With transition-state theory on HSE06-D3(BJ)//r²SCAN+rVV10, we obtain for the reaction O-H* + HfCp(NMe2)3 → O-Hf(C5H5)(NMe2)2* + HNMe2 (HfCp(NMe2)3 = (cyclopentadienyl)tris(dimethylamido)hafnium) at a full inhibitor layer of (dimethylamino)trimethylsilane (bound by SiMe3(NMe2) + H* → SiC3H9* + C2H7N; 2.8 per nm²) on a-SiO2 (4.1 OH/nm²) (surface cell area 1.45 nm², p = 10 Pa) (remark: not checked against measurements; from a constrained structure, not a true saddle; one patch of a glass that a learned potential made; the slab has a lower form; with estimated vibrations) a Arrhenius activation energy of the reaction from the adsorbed state (250 °C) of 2.42 eV, a log10 of the rate constant of the reaction from the adsorbed state in s⁻¹ (250 °C) of -13.1 and a log10 of the reaction probability per collision (250 °C) of -26.7. Calculations on nitrogen replacing carbon adjacent to interstitial oxygen (N_C–O_i) in 4H-silicon carbide in P63mc, hexagonal (4H polytype, charge +1, Cs symmetry, atom: the defect's O, with 1 C and 1 Si as neighbours) with r2SCAN meta-GGA yield an on-site force constant (stiffest axis, with all other atoms held) of 68.4 eV/Å², an on-site force constant (middle axis, with all other atoms held) of 15.9 eV/Å² and an on-site force constant (softest axis, with all other atoms held) of 3.45 eV/Å². Calculations on ordinary oxygen site in the vicinity of the interface of amorphous Al2O3 on amorphous InGaZnO4 (1.4 Å into the amorphous Al2O3 from interface 2, total charge +1, reaction: among the atoms of O-H, a step that breaks In-O, In-O, In-O, Zn-O, O-Al, O-H, Al-O and Al-O and forms In-O, In-O, In-O, O-Al, O-Al and O-H) with HSE06 hybrid DFT (remark: one path at one site in one model; may include a change elsewhere in the stack; the products have a lower arrangement; not checked against measurements) yield a reaction energy (final less initial state) of 0.85 eV. With ωB97M-V//r²SCAN+rVV10, we obtain for NiCp2 adsorbed on Si(100)-(2×1), with one OH and one H on each dimer, and every OH on the same side of the row (non-dissociative adsorption, θ = 0.85 nm⁻²) (remark: not checked against measurements; at best metastable, as a reacted form is lower in r2SCAN+rVV10) an adsorption energy (negative if bound) of -0.66 eV. With r²SCAN+rVV10, we obtain for the ligand transfer O* + SO2Cl2 → O-SO2Cl* + Cl*, which hands Cl to a top Hf atom (originally bonded to 6 O) on m-HfO2(-111), clean surface (1.31 nm² slab cell) (remark: not checked against measurements; the ligand ends on another atom) a reaction energy (from the separated reactants to the product) of -2.61 eV and a reaction energy (from the separated reactants to the product, at the best site found) of -3.42 eV. Calculations on RP-phase Sr4Ti3O10 co-doped with 2 La at the Sr site and 2 Al at the Ti site per 2 f.u. (most favorable arrangement found, C2 symmetry, no external stress) with DD-PBE0 on r²SCAN+rVV10 geometries (remark: not checked against measurements) yield a calculated band gap of 3.71 eV. Calculations on H at an interstitial site in amorphous In-Ga-Zn oxide (In:Ga:Zn = 1:2:1 at. ratio) (average for O sites with 2 In, 1 Ga and 1 Zn nearest neighbors) with r2SCAN meta-GGA (remark: a learned potential made the glass; not checked against measurements) yield an energy relative to the average O site (charge +1) of -0.01 eV. Calculations on the pair of off-center substitutional O atoms on Ni sites in nickel monoaluminide (NiAl) in Pm-3m, cubic (CsCl structure, 108-atom host supercell) with RPBE on rescaled r²SCAN geometries (remark: not checked against measurements; may include binding to the vacancy beside O; the two sharing one site, which wasn't tried, may be lower; the interaction reaches far, so further shells and periodic images may matter; only an order of magnitude, with no vibrational entropy) yield a log10 of the equilibrium pairing constant (the pairs' concentration over the product of the lone atoms', all per host atom, in dilute solution at 100 °C) of 15.5 and a log10 of the equilibrium pairing constant (the pairs' concentration over the product of the lone atoms', all per host atom, in dilute solution at 400 °C) of 8.4. Calculations on the gas-phase dissociative ionization e⁻ + SiF2(NMe2) → SiF2⁺ + NMe2 + 2 e⁻ with PBE0-D3(BJ)//ωB97X-D3(BJ) (remark: not checked against measurements) yield a thermochemical threshold energy at 0 K of 12.73 eV. Calculations on gaseous Ru(acac)3 (name: tris(acetylacetonato)ruthenium) with B2GP-PLYP-D3(BJ)//ωB97X-D3(BJ) (remark: not checked against measurements) yield a vertical ionization energy of 6.63 eV, an adiabatic ionization energy of 6.41 eV, a vertical electron affinity of 1.46 eV, an adiabatic electron affinity of 1.64 eV and an anion vertical detachment energy of 1.80 eV. With r²SCAN+rVV10, we obtain for layered hexagonal (held flat) AlN with In on 8.33% of the cation sites (clamped to the wurtzite phase's (0001) plane at +1% biaxial strain, one quasi-random Al44In4N48 cell) a mean Bader charge of Al of 2.52 e, a mean Bader charge of In of 1.65 e and a mean Bader charge of N of -2.45 e. Calculations on CaPdAl in Pbcm, orthorhombic (after r2SCAN structural relaxation, unit cell with c < a < b) with HSE06 hybrid DFT yield a ballistic conductance per area (across the (001) plane) of 0.357 ×10¹⁵ S/m², a ballistic conductance per area (across the (100) plane) of 0.212 ×10¹⁵ S/m², a ballistic conductance per area (across the (010) plane) of 0.442 ×10¹⁵ S/m², a ballistic conductance per area (across the (110) plane) of 0.333 ×10¹⁵ S/m², a ballistic conductance per area (across the (101) plane) of 0.297 ×10¹⁵ S/m² and a ballistic conductance per area (across the (011) plane) of 0.382 ×10¹⁵ S/m². With r²SCAN+rVV10, we obtain for acetone adsorbed on TiN(100) (clean surface) (in-plane cell area 1.16 nm²) (remark: not checked against measurements) a molecular adsorption energy (negative if bound) of -1.33 eV. Calculations on SiCl2F2(a) → SiClF2(a) + Cl(a) on the Si-terminated (112) face of the tetragonal polymorph of WSi2 with r²SCAN+rVV10//rev-vdW-DF2 (remark: not checked against measurements) yield a reaction energy (each species adsorbed separately) of -1.44 eV. With r²SCAN+rVV10, we obtain for a surface N atom (bonded to H and Si, and to C of the adsorbate; 0.4 Å below the adsorbate-free surface's top heavy atom) beside reacted CO (inserted into a surface Si-N bond) on a-Si3N4 surface at coverages of 4.3 nm⁻² for NH2 and 4.3 nm⁻² for NH (surface coverage 0.86 nm⁻²) (remark: one small patch, and a learned potential made the glass; the surface is metastable, as it has a lower form; other products may be lower) a bond length N-H of 1.01 Å, a bond length N-Si of 1.77 Å and a bond length N-C (to the adsorbate) of 1.37 Å. Calculations on Mo(OH)Cl* → MoCl* + OH* on the Mo/N-terminated β-Mo2N(001) surface with harmonic transition-state theory on r²SCAN+rVV10//rev-vdW-DF2 (remark: the same calculation in rev-vdW-DF2 missed its lab check on barriers) yield a log10 of the forward rate constant in s⁻¹ (200 °C) of 2.0, a log10 of the forward rate constant in s⁻¹ (300 °C) of 4.1, a log10 of the forward rate constant in s⁻¹ (400 °C) of 5.6 and a log10 of the backward rate constant in s⁻¹ (300 °C, per site at unit coverages) of 10.1. Calculations on Si (Fd-3m) with C on 1.85% of the Si sites (9.2×10²⁰ cm⁻³) (periodic array of neutral dopants, at the undoped r2SCAN lattice, no spin-orbit coupling) with LAK on r²SCAN geometries (remark: not checked against measurements) yield a band velocity relative to the undoped band's (corrected for the array's band folding, conduction band, at the level that one electron per dopant would reach) of 0.94, a spectral weight kept by the unfolded band (conduction band, at the level that one electron per dopant would reach) of 91 %, a share of the band on C (conduction band, at the level that one electron per dopant would reach) of 3.5 % and a share of the band on the replaced atom before doping (conduction band, at the level that one electron per dopant would reach) of 1.9 %. With r²SCAN-D4//ωB97X-D3(BJ), we obtain for Cl-atom loss on electron ionization of gaseous RhCl3 (products: RhCl2⁺ + Cl + 2 e⁻) (remark: not checked against measurements; a ground state's spin is unsure) a thermochemical threshold energy at 0 K of 11.99 eV. With a collision-limit estimate on r²SCAN-D4//PBE0-D3(BJ), we obtain for the gas-phase reaction ZrCp(OH)3 → ZrCp(OH)2 + OH (remark: not checked against measurements) a log10 of an upper bound on the high-pressure rate constant in s⁻¹ (200 °C) of -36.8, a log10 of an upper bound on the high-pressure rate constant in s⁻¹ (300 °C) of -27.6 and a log10 of an upper bound on the high-pressure rate constant in s⁻¹ (400 °C) of -21.1. With r²SCAN+rVV10, we obtain for rock salt AlN with In on 50% of the cation sites (stress-free, one quasi-random Al24In24N48 cell) a mean Bader charge of Al of 2.50 e, a mean Bader charge of In of 1.68 e and a mean Bader charge of N of -2.09 e. With r²SCAN+rVV10, we obtain for Ir_3 on clean RuAl(110) (unreacted with the surface) (remark: this method missed its lab check; the program warned about an electronic state; the slab's magnetism may be an artefact) an energy of the heaped or upright form less the flat-lying form of 1.66 eV. With transition-state theory on r²SCAN+rVV10, we obtain for the reaction [CH3O3S]* + MoO2Cl2 → Cl* + [CH3O3S]MoO2Cl* at a full inhibitor layer of methanesulfonic acid (bound by MeSO3H → CH3SO3* + ½ H2; 5.9 per nm²) on clean molybdenum (110) surface (surface cell area 1.54 nm², p = 10 Pa) (remark: not checked against measurements; the top may be a constrained point on the way into the layer; with estimated vibrations) a log10 of the prefactor of the reaction from the adsorbed state in s⁻¹ (400 °C) of 13.2 and a log10 of the rate constant of the reaction from the adsorbed state in s⁻¹ (400 °C) of -1.2. Calculations on wurtzite AlN with In on 33.3% of the cation sites ((0001) film at -2% biaxial strain, one quasi-random Al32In16N48 cell) with r2SCAN meta-GGA (remark: not checked against measurements) yield a lattice constant a of 3.182 Å and a lattice constant c of 5.298 Å. With harmonic transition-state theory on optB88-vdW//rev-vdW-DF2, we obtain for CH3C(CH)CH3* → CH3C(C)CH3* + H* on Ru(10-15) (remark: the same calculation in rev-vdW-DF2 missed its lab check on barriers) a log10 of the forward rate constant in s⁻¹ (200 °C) of 10.7, a log10 of the forward rate constant in s⁻¹ (300 °C) of 11.1, a log10 of the forward rate constant in s⁻¹ (400 °C) of 11.4 and a log10 of the backward rate constant in s⁻¹ (300 °C, per site at unit coverages) of 6.5. With optB88-vdW//rev-vdW-DF2, we obtain for CH3C(CH2)OH adsorbed on Co/Si-terminated CoSi2(110) (remark: the same calculation in rev-vdW-DF2 missed its lab check) an adsorption energy (negative if bound) of -1.38 eV and a formation energy (against CH4(g), H2O(g) and H2(g)) of 1.94 eV. Calculations on chlorine replacing nitrogen (Cl_N) in wurtzite aluminum nitride in P63mc, hexagonal (charge-neutral defect, Cl displaced from the lattice site after relaxation) with DFT (PBEsol) yield an on-site force constant of Cl (softest direction) of 6.9 eV/Å², an on-site force constant of Cl (intermediate direction) of 6.9 eV/Å² and an on-site force constant of Cl (stiffest direction) of 23.5 eV/Å². Calculations on an isolated Au adatom on Au(100) with transition-state theory on PBEsol with r²SCAN+rVV10's prefactor (remark: the same calculation in r2SCAN+rVV10 missed its lab check on barriers) yield a rate per path of hopping in the easiest direction (25 °C) of 0.62 s⁻¹, a rate per path of hopping in the easiest direction (100 °C) of 210 s⁻¹, a rate per path of hopping in the easiest direction (250 °C) of 160000 s⁻¹ and a rate per path of hopping in the easiest direction (400 °C) of 6.2e+06 s⁻¹. With DFT-LDA, we obtain for perovskite CaTiO3 with 1 Hf for Ti in 8 formula units (stress-free, space group P1) (remark: not checked against measurements) a calculated band gap of 2.41 eV. With r2SCAN meta-GGA, we obtain for YPd2In in Fm-3m (r2SCAN structure) (remark: the lattice has imaginary phonons at 295 K in one or more functionals) a product ρλ of resistivity and mean free path (constant mean free path) of 10.5 ×10⁻¹⁶ Ω m². Calculations on the gas-phase reaction HfH4 + NH3 → HfH3(NH2) + H2 with transition-state theory on r²SCAN-D4//PBE0-D3(BJ) (remark: not checked against measurements; the reactants first form a complex; the barrier from the reactants' complex may be much higher; at the collision or kT/h limit) yield a log10 of the rate per molecule in s⁻¹ under 100 Pa of the co-reactant (200 °C) of 7.0, a log10 of the rate per molecule in s⁻¹ under 100 Pa of the co-reactant (300 °C) of 6.9 and a log10 of the rate per molecule in s⁻¹ under 100 Pa of the co-reactant (400 °C) of 6.9. Calculations on the reaction C6H4N3* + H2O → benzotriazole + OH* at a full inhibitor layer of benzotriazole (bound by benzotriazole → C6H4N3* + ½ H2; 4.7 per nm²) on bare Cu(111) (1.48 nm² cell, gas at 10 Pa) with transition-state theory on rev-vdW-DF2//r²SCAN+rVV10 (remark: r2SCAN+rVV10 missed its lab check on layers' densities and losses; includes a rearrangement of the surface; other bonds change too) yield a log10 of the net rate per site in s⁻¹, ignoring competing reactions (150 °C) of -2.4, a log10 of the net rate per site in s⁻¹, ignoring competing reactions (250 °C) of -0.6, a log10 of the net rate per site in s⁻¹, ignoring competing reactions (350 °C) of 0.5 and a log10 of the net rate per site in s⁻¹, ignoring competing reactions (450 °C) of 1.3. With DFT (PBEsol), we obtain for pseudomorphic Cu on TiN(111) with 1 ML O in place of the next N layer (remark: the same calculation in r2SCAN+rVV10 missed its lab check on wetting; an idealized termination) an energy per atom to add monolayer 1 from the unstrained bulk metal (negative if it wets) of 1.50 eV, an energy per atom to add monolayer 2 from the unstrained bulk metal of 0.02 eV, an energy per atom to add monolayer 3 from the unstrained bulk metal of 0.38 eV, a change in surface energy from the first monolayer, against the bulk metal of 3.11 J/m² and a binding energy per atom of the first monolayer against free atoms (positive if bound) of 2.58 eV.